Simulation summary

Within ωB97X-D3(BJ), gaseous VI4⁺ (singlet, cation of: vanadium tetraiodide) is found to have a center–ligand internuclear distance R(V–I) of 2.380 angstrom and a θ(I–V–I) of 109 degrees.